DFT results

ordered Sr<sub>1.5</sub>Ca<sub>1.5</sub>PN (R32) was studied in PBEsol, where its mass per unit volume equals 3.48 g/cm^3.

ScNi4B (P6/mmm) was studied in r²SCAN, where its mass per unit volume equals 7.03 g/cm^3, its energy above the convex hull of competing phases equals 12 meV/atom, its cohesive energy of the solid equals 5.25 eV per atom and its D(E<sub>F</sub>) equals 0.42 per eV per atom.

Within r2SCAN+rVV10, LiLaGeS4 (Ama2) is found to have a mass per unit volume of 3.69 g/cm^3, an energy above the convex hull of competing phases of -10 meV/atom and a cohesive energy of the solid of 4.65 eV per atom.

double perovskite InAgCs<sub>2</sub>F<sub>6</sub> (Fm-3m) was studied in r2SCAN+rVV10, where its mass per unit volume equals 5.51 g/cm^3, its energy above the convex hull of competing phases equals -24 meV/atom and its cohesive energy of the solid equals 3.95 eV per atom.

Within r²SCAN, LaSn (Cmcm) is found to have a mass per unit volume of 6.61 g/cm^3 and a D(E<sub>F</sub>) of 0.73 per eV per atom.

Measurements on HgRb6Se4 (P63mc) find a density of 4.19 g/cm³ (hexagonal, directly measured density). Within r2SCAN+rVV10, HgRb<sub>6</sub>Se<sub>4</sub> (P6<sub>3</sub>mc) is found to have a mass per unit volume of 4.23 g/cm^3, an energy above the convex hull of competing phases of -34 meV/atom and a cohesive energy of the solid of 2.68 eV per atom.

Within r²SCAN, ZrCaF<sub>6</sub> (P2<sub>1</sub>/m) is found to have a mass per unit volume of 4.24 g/cm^3, an energy above the convex hull of competing phases of -5 meV/atom and a cohesive energy of the solid of 5.78 eV per atom.

Experimentally, SrI2 (Pbca) has a density of 4549 kg/m³ (298 K) and a cohesive energy of 234.3 kcal/mol (298 K). SrI<sub>2</sub> (Pnma) was studied in r2SCAN+rVV10, where its mass per unit volume equals 4.11 g/cm^3, its energy above the convex hull of competing phases equals 23 meV/atom and its cohesive energy of the solid equals 3.54 eV per atom.

CuTi<sub>2</sub>N (P6<sub>3</sub>/mmc) was studied in r²SCAN, where its mass per unit volume equals 5.80 g/cm^3, its energy above the convex hull of competing phases equals 111 meV/atom, its cohesive energy of the solid equals 5.49 eV per atom and its D(E<sub>F</sub>) equals 0.42 per eV per atom.

Rb<sub>3</sub>NO<sub>2</sub>Br<sub>2</sub> (P1) was studied in r2SCAN+rVV10, where its mass per unit volume equals 3.21 g/cm^3, its energy above the convex hull of competing phases equals 19 meV/atom and its cohesive energy of the solid equals 3.49 eV per atom.

CuBaSbTe<sub>3</sub> (Pmn2<sub>1</sub>) was studied in r²SCAN, where its mass per unit volume equals 5.64 g/cm^3, its energy above the convex hull of competing phases equals 12 meV/atom and its cohesive energy of the solid equals 3.32 eV per atom.

LiGaCl4 (I-4) was studied in r2SCAN+rVV10, where its mass per unit volume equals 2.43 g/cm^3, its energy above the convex hull of competing phases equals 6 meV/atom and its cohesive energy of the solid equals 3.31 eV per atom.